DFT results

HfWSi (hafnium tungsten silicide) (#62), (101) face; r²SCAN; electron work function 3.84 eV